Computed values

Within GGA-PBEsol, Ir5Si [Cmmm, #65] (cell parameters taken from Co5Si) is found to have a density of states within about 0.2 eV of the Fermi energy of 0.517 states/eV per atom.
Within r2SCAN+SOC, Al5Ga [C2, #5] is found to have a density of states within about 0.4 eV of the Fermi energy of 0.198 states/eV per atom.
CaCuMgSi2 [I-4m2] (on the lattice of CaAgMgSi2) was studied in PET-MAD-S 1.6 (machine-learned potential), where its lowest ω_opt(Γ) (< 0 if imaginary) equals 90.85 1/cm.
Ni2AgAu [P2/m, #10] was studied in HSE (remark: doubtful: the cell isn't fully relaxed), where its computed band gap E_g equals 0.00 eV.
Within GGA-PBEsol, CaTl2I4 [C2/m, #12] (ε_[010] = -3.6%, uniaxial) (remark: without LO-TO splitting) is found to have an ω_max(Γ) of 188 1/cm.
Within HSE, ordered AgZnAl0.5Ga0.5S3 [P1, #1] is found to have a ΔE_f of -0.82 eV per atom.
ordered MgMnSe0.5Te1.5 [P-4m2, #115] was studied in AM05 (remark: not the ground state), where its largest local magnetic moment (spin contribution) equals 4.299 Bohr magnetons.
Within r²SCAN, Rb2SiH6 [Fm-3m, #225] is found to have a volume of 14.8 Å³/atom.
Within GGA-PBEsol, Li3Zn [Fm-3m, #225] is found to have a ΔE_f of -0.08 eV per atom.
Within GGA-PBEsol, YRhCoP2 [I-4m2, #119] (remark: not the ground state) is found to have a polycrystalline shear wave velocity of 3.405 km/s and an elastic-constant Debye temperature T_D of 465.4 K.
Within r²SCAN, ordered Al0.5Ga0.5Sb0.75As0.25 [P3m1, #156] is found to have a hole conductivity effective mass (directional harmonic mean) of 0.145 m_0.
Within HSE, Sr3Ca3SnS8 [R-3m, #166] (+3% uniaxial deformation along [11-20], cell otherwise fixed) is found to have a computed band gap E_g of 2.07 eV.